Calculated properties

We ran PBEsol on Ti4CN3 (C2/m) (-0.8% uniaxial strain along [100]) and found that its density of electronic states g(E) within roughly 0.2 eV on either side of the Fermi level is 0.361 states/eV per atom, its strain-induced change in total energy is 0.924 meV per atom and its uniaxial stress (tension positive) is -3.726 GPa.